DFT results

According to r²SCAN, the Ag-Ga compound AgGa (space group Cmmm) has a DOS near E$_{F}$ (about ±0.2 eV) of 0.241 states/eV per atom and a mean magnitude of the group velocity on the Fermi surface of 12.47 10⁵ m/s.
According to r²SCAN, Au$_{2}$PtSnO$_{4}$ (gold platinum tin oxide) (space group P$\bar{3}$m1) has a DOS near E$_{F}$ (about ±0.2 eV) of 0.314 states/eV per atom.
According to rSCAN, RuNi2Si6 (space group P-3m1) has a DOS near E$_{F}$ (about ±0.2 eV) of 0.244 states/eV per atom.
According to GGA-PBE, MnVAsSb (space group P3m1) (P = 4 GPa) has a DOS near E$_{F}$ (about ±0.2 eV) of 0.790 states/eV per atom, a mean magnitude of the group velocity on the Fermi surface of 2.261 10⁵ m/s, a spin polarization P close to the Fermi level of -16.98 % and a largest on-site spin moment of 2.598 Bohr magnetons.
At the r²SCAN level, rutile palladium(IV) oxide shows a DOS near E$_{F}$ (about ±0.2 eV) of 0.685 states/eV per atom.
According to AM05, RuCoCuAl3 (space group Amm2) (+2.4% uniaxial strain along [100]) has a DOS near E$_{F}$ (about ±0.2 eV) of 0.500 states/eV per atom, a spin polarization P close to the Fermi level of -15.30 % and a largest on-site spin moment of 0.390 Bohr magnetons.
At the GGA-PBEsol level, the Fe-Pd-Ni compound FePdNi (space group Imm2) (uniaxial ε_[010] = -3%, ε$_{⊥}$ = 0) shows a DOS near E$_{F}$ (about ±0.2 eV) of 0.702 states/eV per atom, a mean magnitude of the group velocity on the Fermi surface of 3.762 10⁵ m/s, a spin polarization P close to the Fermi level of -53.71 %, a largest on-site spin moment of 2.818 Bohr magnetons, a strain energy per atom of 9.542 meV per atom and a tension-positive uniaxial stress of -8.313 GPa.
At the vdW-DF-C09 level, AlSbTe$_{3}$ (space group R3m) (remark: doubtful) shows a DOS near E$_{F}$ (about ±0.2 eV) of 0.078 states/eV per atom.
According to GGA-PBEsol, Pd$_{2}$NiPtGe$_{4}$ (palladium nickel platinum germanide) (space group Pm) ((100) plane strained biaxially by +3%) has a DOS near E$_{F}$ (about ±0.2 eV) of 0.354 states/eV per atom, a strain energy per atom of 15.15 meV per atom and an average in-plane stress (σ$_{xx}$ + σ$_{yy}$)/2 (tensile > 0) of 4.602 GPa.
According to LDA, PtSSe (space group C2/m) ((001) plane strained biaxially by -1.6%) (remark: doubtful) has a DOS near E$_{F}$ (about ±0.2 eV) of 0.191 states/eV per atom.
At the vdW-DF-cx level, TaMoSe$_{2}$Te$_{2}$ (space group P$\bar{6}$m2) ((0001) plane strained biaxially by +1.2%) shows a DOS near E$_{F}$ (about ±0.2 eV) of 0.690 states/eV per atom.
According to WC, an isolated sheet of Nb$_{2}$GeO$_{2}$ has a DOS near E$_{F}$ (about ±0.2 eV) of 0.732 states/eV per atom.
At the GGA-PBEsol level, Nb2Se5 (space group I4/mmm) (at 4 GPa) shows a DOS near E$_{F}$ (about ±0.2 eV) of 0.467 states/eV per atom.
At the GGA-PBE level, Hf$_{2}$TiN$_{3}$ (hafnium titanium nitride) (space group P$\bar{3}$m1) shows a DOS near E$_{F}$ (about ±0.2 eV) of 0.339 states/eV per atom.
According to SCAN, titanium(III) nitride (TiN) (space group Fm$\bar{3}$m) (with the lattice vectors of InN) has a DOS near E$_{F}$ (about ±0.2 eV) of 0.627 states/eV per atom and a mean magnitude of the group velocity on the Fermi surface of 5.185 10⁵ m/s.
According to GGA-PBEsol, MnFePt6 (space group P4/mmm) (-1.6% biaxial strain in the (100) plane) has a DOS near E$_{F}$ (about ±0.2 eV) of 0.843 states/eV per atom, a spin polarization P close to the Fermi level of -0.49 %, a largest on-site spin moment of 3.706 Bohr magnetons, a strain energy per atom of 8.690 meV per atom and an average in-plane stress (σ$_{xx}$ + σ$_{yy}$)/2 (tensile > 0) of -6.039 GPa.